A neutral In-on-Sc antisite defect in Sc3FeIn3Ge2 (No. 157) (27-atom cell) was studied in r2SCAN, where its average outward displacement of the defect's nearest neighbors equals 0.036 Å and its largest displacement magnitude among host-lattice atoms equals 0.076 Å.
Hf3Ge2 (No. 127) was studied in rMS-RPBEl, where its density of states within about 0.4 eV of the Fermi energy equals 0.659 states/eV per atom.
Within r2SCAN, the (100) surface of InAu7Ge2 (I4/mmm) (8.7 Å film) is found to have a density of states within about 0.2 eV of the Fermi energy of 0.278 states/eV per atom.
In6GaB3P4As6 (No. 5) was studied in r2SCAN, where its mean nearest-neighbour (NN) distance of gallium for a coordination number of 4 equals 2.465 Å and its mean nearest-neighbour (NN) distance of boron for a coordination number of 4 equals 2.198 Å.
KAg2VO4 (100) (No. 121) (8.7 Å film) was studied in PET-MAD-S 1.6+D3(BJ) (machine-learned potential), where its surface energy equals 0.5 J/m².
Sc3In2Te6 (110) (No. 12) (17.8 Å film) was studied in SG4, where its density of states within about 0.2 eV of the Fermi energy equals 0.253 states/eV per atom.
LiRhSe2 (P-3m1) was studied in PBEsol, where its direction-averaged hole mass m_h (harmonic mean) equals 0.583 m₀, its Voigt–Reuss–Hill shear modulus equals 35.99 GPa, its Hill-averaged Young's modulus equals 90.76 GPa, its elastic constant C11 equals 148.8 GPa and its elastic constant C12 equals 54.16 GPa.
Within PBEsol, LaCu2P2 (101) (No. 139) (11.0 Å film) is found to have a density of states within about 0.2 eV of the Fermi energy of 0.314 states/eV per atom.